r2SCAN+rVV10 gives TiF4 in Pnma a dE_g/dP of -38.7 meV/GPa, a calculated band-gap deformation potential dE_g/d ln V of 0.85 eV, a calculated logarithmic volume derivative of the minimum direct bandgap of 0.85 eV and a bulk modulus B of 21.9 GPa.

r²SCAN gives Ca$_{2}$In$_{3}$Ga$_{2}$ in C2/m a single-crystal elastic constant C46 of -7.7 GPa.

r²SCAN gives La$_{3}$RhIrPdSn$_{3}$ in P-6 an electric field gradient (EFG) V$_{zz}$ at palladium nuclei of 18.5 ×10²¹ V/m², a Pd-site field-gradient asymmetry parameter of 0.00, a Pd quadrupolar coupling constant C$_{Q}$ (absolute value) of 295 MHz, a highest zero-field quadrupole resonance frequency of the Pd nuclei of 88.4 MHz, an electric field gradient (EFG) V$_{zz}$ at tin nuclei of 10.1 ×10²¹ V/m² and a Sn-site field-gradient asymmetry parameter of 0.98.

r²SCAN predicts that DyZn$_{5}$ in P6/mmm has a Dy 5d contribution to N(E$_{F}$) in states per eV per Dy atom of 0.82 and a Zn 3d contribution to N(E$_{F}$) in states per eV per Zn atom of 0.007.

r²SCAN predicts that HfRh$_{6}$As$_{4}$ in P-6m2 has a Hf 5d contribution to N(E$_{F}$) in states per eV per Hf atom of 0.51, a Rh 4d contribution to N(E$_{F}$) in states per eV per Rh atom of 0.59, an As 4s contribution to N(E$_{F}$) in states per eV per As atom of 0.032 and an As 4p contribution to N(E$_{F}$) in states per eV per As atom of 0.23.

r²SCAN predicts that Ti9SnO20 in C2/m has an incompressibility of 202 GPa.

r²SCAN gives Pt9Cu3B5 in P-62m an electric field gradient (EFG) V$_{zz}$ at copper nuclei of -1.59 ×10²¹ V/m², a Cu-site field-gradient asymmetry parameter of 0.68, a Cu quadrupolar coupling constant C$_{Q}$ (absolute value) of 8.45 MHz and a highest zero-field quadrupole resonance frequency of the Cu nuclei of 4.54 MHz.

r²SCAN gives MgRh$_{2}$PdB in P4/mmm an electric field gradient (EFG) V$_{zz}$ at magnesium nuclei of -0.34 ×10²¹ V/m², a Mg-site field-gradient asymmetry parameter of 0.00, a Mg quadrupolar coupling constant C$_{Q}$ (absolute value) of 1.65 MHz, a highest zero-field quadrupole resonance frequency of the Mg nuclei of 0.495 MHz, an electric field gradient (EFG) V$_{zz}$ at rhodium nuclei of -5.18 ×10²¹ V/m² and a Rh-site field-gradient asymmetry parameter of 0.90.

r2SCAN+U gives YbFePoO$_{6}$ in P-31c a crystal density of 7.69 g/cc.

r²SCAN gives ordered PdIn$_{0.75}$Al$_{0.25}$ in P4/mmm a volume per atom of 17 Å³ per atom.

r²SCAN predicts that Zr6ON2 in Pnnm has an average partial charge on zirconium by Bader partitioning of 0.93 e, an average partial charge on oxygen by Bader partitioning of -1.49 e and an average partial charge on nitrogen by Bader partitioning of -1.94 e.

r2SCAN shifted to the HSE06 gap gives perovskite YGaO$_{3}$ an a-axis refractive index at 589 nm of 2.01, a refractive index n$_{b}$ at 589 nm of 1.98 and an index of refraction along c at a wavelength of 589 nm of 2.01.